r2SCAN run on amorphous In-Ga-Zn oxide (In:Ga:Zn = 2:1:3), Zn atom (bonded to 4 O; 1.91 Å from the defect) at an O vacancy (charge 0; the missing O was bonded to 2 In and 2 Zn; nearest metals Zn at 1.4 Å, In at 1.8 Å, Zn at 1.9 Å, In at 2.5 Å and In at 3.5 Å) (remark: not checked against measurements; a learned potential made the glass; with the core hole its sign may differ) finished: initial-state chemical shift of the Zn 1s binding energy from its mean in the defect-free film = 0.79 eV, defect-induced initial-state shift in the Zn 1s binding energy of the same atom = 0.59 eV